Computed values

Vanadium (V, which isn't a vacancy) on Si's site in diamond cubic Si (space group Fd-3m) (charge 0, spin 1/2, about D2d symmetry, nucleus: Si with 3 Si at 2.35 Å and 1 V at 2.45 Å, 2.45 Å from the atom with the most spin, mean of 4 alike) was studied in hybrid DFT (HSE06) (remark: the ground state is unsure; sensitive to the k-mesh), where its N↑ − N↓ in the atom's Voronoi cell equals -0.102 electrons, its s-projected spin magnetization within the atom's PAW sphere equals -0.011 electrons, its net p-electron spin within the atom's projector augmented-wave sphere equals -0.051 electrons and its d-orbital spin population in the atom's PAW sphere equals 0.004 electrons.